First-principles data

Fe6 O32 Sn6 Zn11 (R32, #155) was studied in r2SCAN+U, where its magnetic moment equals 0.00 μB per atom.
Within DFT (r2SCAN), La2 Pb1 S4 (I-42d, #122) is found to have a magnetic moment of 0.00 μB per atom.
H6 N4 O13 (C2, #5) was studied in r2SCAN+rVV10, where its magnetic moment equals 0.00 μB per atom.
Within DFT (r2SCAN), Mg4Pd5Be (Cmmm) is found to have a magnetic moment of 0.00 μB per atom.
Mn2 Na1 Si2 Te6 (P-31c, #163) was studied in DFT (r2SCAN), where its magnetic moment equals 0.82 μB per atom.
Within hybrid DFT (HSE06), Cs1 F1 O4 Ti2 (Pna21, #33) is found to have a magnetic moment of 0.00 μB per atom.
Within hybrid DFT (HSE06), F1 Ge7 O15 Sb1 (P1, #1) is found to have a magnetic moment of 0.00 μB per atom.
Bi3 O6 Y1 (Im-3m, #229) was studied in DFT (r2SCAN), where its magnetic moment equals 0.00 μB per atom.
Co4 Fe3 Zn1 (P4/mmm, #123) was studied in DFT (r2SCAN), where its magnetic moment equals 1.82 μB per atom.
Within DFT (PBEsol), Ge1 Nb2 O6 (C2/c, #15) is found to have a magnetic moment of 0.00 μB per atom.
Within DFT (r2SCAN), Ca4 Mg1 Pt3 (I4/mcm, #140) is found to have a magnetic moment of 0.00 μB per atom.
Within DFT (r2SCAN), Bi15 Co13 Zr15 (I-4m2, #119) is found to have a magnetic moment of 0.00 μB per atom.